Simulation summary

| Compound | Space group | System | Method | Remark | Result |
|---|---|---|---|---|---|
| MnCoPtNi | Pmmm | - | PBEsol | - | volume 11.9 Å³/atom |
| CdZnO2 | R3m | - | PBE | - | volume 14.6 Å³/atom |
| Ta-W compound TaW7 | C2/m, #12 | -0.75% biaxial strain in the (001) plane | PBE | - | density of states within about 0.2 eV of the Fermi level 0.386 states/eV per atom; energy relative to the unstrained cell 2.985 meV/atom; mean in-plane stress, positive in tension -3.756 GPa |
| Ge2PBr | - | ultrathin sheet | SCAN | - | ionization energy 5.71 eV |
| Ta2WMoP4 | Pmm2 | -0.5% uniaxial strain along [100] | PBEsol | - | calculated band gap 0.00 eV |
| rubidium vanadium oxide (Rb4VO4) | P-1, #2 | - | PBE+U | - | volume 22.2 Å³/atom |
| Li-Ag-Al compound LiAg2Al | P4/mmm, #123 | P4/mmm order with 67% unlike pairs | TPSS | doubtful: it includes the strain energy of another functional's geometry | energy relative to the Fm-3m order 11.12 meV/atom |
| hafnium chromium antimonide (HfCrSb2) | P-3m1, #164 | +2% biaxial strain in the (0001) plane, other dimensions held | rSCAN | - | net moment 0.00 μB/atom |
| Ba3HfTi2O9 | P4/mmm | - | r²SCAN | - | calculated band gap 2.19 eV |
| TaInAs2Cl2 | Pm, #6 | - | PBE+D3(BJ) | - | lowest optical phonon at the zone centre (negative if imaginary) -58.69 cm⁻¹ |
| CdZnGa4O8 | F-43m | +2.4% uniaxial strain along [110] | PBE | - | mean electron mass 0.21 m_e |
| ordered MoS0.5Se1.5 | Pmn21, #31 | -1.6% biaxial strain in the (001) plane | optB88-vdW | doubtful | mean electron mass 0.54 m_e |